a Si dangling bond (backed by three Si) near the interface of SiO2 on Si0.75Ge0.25(001) strained to Si, 0.8 Å into the Si0.75Ge0.25 from interface 2, total charge -1, reaction: Si-H + H in a bond of the channel → bare Si + H2 | HISS (remark: one path at one site in one model; the bonds that change differ from those named; the reactants have a lower arrangement; the same calculation in HSE06 missed its lab check) | energy of the initial state relative to the neutral dangling bond alone, H2 in the gas and an electron at the conduction edge of Si0.75Ge0.25 0.07 eV